First-principles data

Task: estimate the HSE06@PBE result for ordered In0.5Al0.5N(11-20) surface [P3m1] (5.0 Å film).
Answer: calculated smallest direct gap 1.793 eV
In experiments on In0.5Al0.5N (alloy, wurtzite, P63mc), the optical gap is 2.56 eV (film, sputtered on sapphire, degenerate n-type 10^20-10^21 cm-3, Burstein-Moss shifted).